Computed values

Compound; Symmetry; Case; Theory; Remark; E_f [eV atom⁻¹]
Pt4Bi3SbSe4; Cm; -; BEEF-vdW; -; -0.32
tetragonal HfTa4C5; #87; -; DFT (PBEsol); -; -0.77
orthorhombic Gd3Pd3Cd2Sn; #38; -; HSE06 hybrid DFT; -; -0.85
CaPt2Ga2; P4/nmm; -; PET-MAD-S 1.6 (machine-learned potential); -; -0.94
hexagonal MgPbSSe; #187; -; r2SCAN meta-GGA; -; -1.02
monoclinic NbTeSeI2; #12; -; r2SCAN+D3(BJ); -; -0.72
tetragonal FeRhPd; #129; -; HSE06 hybrid DFT; doubtful: it includes the strain energy of another functional's geometry; -0.26
Sn3S4Se2; C2/m; -; r2SCAN+D3(BJ); -; -0.53
orthorhombic NbCo2Ni2Ag; #44; -; PET-OMat-S (machine-learned potential); -; -0.04
tetragonal YSc4Ir5; #123; -; DFT-LDA; doubtful: it includes the strain energy of another functional's geometry; -0.99
orthorhombic Sc3ZnN; #74; -; optB88-vdW; doubtful: it includes the strain energy of another functional's geometry; -1.10
monoclinic La4Pd3Rh; #8; -; DFT (PBEsol); -; -0.75
monoclinic Bi2In3SbTe9; #8; isolated sheet, 1L; r2SCAN+D3(BJ); -; -0.24
monoclinic Bi2In2Sb2Te9; #12; -; HSE06+D3(BJ); doubtful: it includes the strain energy of another functional's geometry; -0.22
orthorhombic PtNiCu3; #44; -; HSE06 hybrid DFT; doubtful: it includes the strain energy of another functional's geometry; -0.01
orthorhombic GaAl2B2P5; #44; -; TM; doubtful: it includes the strain energy of another functional's geometry; -0.28
rhombohedral Ga2AlBAs4; #160; -; SevenNet-0 (machine-learned potential); -; -0.17
orthorhombic HfZrO4; #31; -; r2SCAN meta-GGA; -; -3.76
tetragonal Ta2S; #129; -; rVV10; -; -0.61
tetragonal Pb2SSe; #141; -; LAK; doubtful: it includes the strain energy of another functional's geometry; -0.73
tetragonal RuPt3; #123; -; MS-B86bl; doubtful: it includes the strain energy of another functional's geometry; -0.03
monoclinic Hg2Zn8S2Te5Se3; #5; -; DFT (PBEsol); -; -0.45
tetragonal ZnCdSn2Sb4; #82; -; DFT (PBEsol); -; 0.00
trigonal Rh2In3; #164; -; DFT (PBEsol); -; -0.37